Calculated properties

Formula; Symmetry; System; Method; Remark; Result; experiment
GaAl2P3; C222; -; DFT (r2SCAN); -; "lowest optical-branch frequency at the BZ center (negative for an imaginary mode) 111.5 1/cm; average lattice thermal conductivity at 300 K 39.22 W/m-K; isotopically pure lattice thermal conductivity κ_pure at 300 K, averaged over x, y and z 40.09 W/m-K"; -
chalcopyrite-type ZnSnSb2; -; +2.4% biaxial strain in the (001) plane; PET-OMAD-S (machine-learned potential); -; mean atomic volume 31.6 A^3/atom; -
RuRh3; Pmmm; -; vdW-DF2; -; mean atomic volume 15.3 A^3/atom; -
MgYPtGe2; I-4m2; -; WC; -; mean atomic volume 18.7 A^3/atom; -
Al5P3Se3; Pmm2; -; HSEsol; -; "transverse wave speed c_T in a polycrystalline solid 3.250 km/s; Θ_D (elastic) 383.9 K"; -
Sn4SSeTe2; Pmm2; -; PET-MAD-S 1.6 (machine-learned potential); -; lowest optical-branch frequency at the BZ center (negative for an imaginary mode) -114.0 1/cm; -
Ca2HgCuP2; P-6m2; -; r²SCAN+SOC; -; E_f -0.71 eV per atom; -
Ag2PbSiS2Se2; Fmm2; -; DFT-LDA; doubtful: it includes the strain energy of another functional's geometry; E_f -0.35 eV per atom; -
ScInBiO2; I4mm; -; SevenNet-0 (machine-learned potential); -; maximum phonon frequency at Γ (simulation cell) 652.7 1/cm; -
zinc-blende GaN; F-43m; -; HSE06+BSE; -; refractive index at 589 nm including excitonic effects 2.534; refractive index 2.25 (zincblende, at 1550 nm)
TiMoCu; P4/nmm; +0.75% biaxial strain in the (100) plane; DFT (PBEsol); -; electrical resistivity at 300 K 12.8 μΩ·cm; -
Zr2GeTiO8; I-4; on the lattice of Zr2GeSiO8; N12; -; calculated smallest valence-to-conduction band gap at the same k-point 3.562 eV; -
Ba2RuGaO6; Fm-3m; -; DFT (PBEsol); not the ground state; magnetic moment per atom 0.30 μB per atom; -
HgZn2S2Te; P3m1; -; r²SCAN+D3(BJ)+SOC; -; E_f -0.58 eV per atom; -
Al3BP3As; Pmm2; +0.5% biaxial strain in the (001) plane; PET-OMat-S (machine-learned potential); -; "total energy per atom referenced to zero strain 0.440 meV/atom; average in-plane normal stress (+ tensile, − compressive) 0.741 GPa"; -
MgCdZn4S6; P3m1; -; DFT (r2SCAN); doubtful; lattice thermal conductivity κ_L along c at 300 K 7.000 W/m-K; -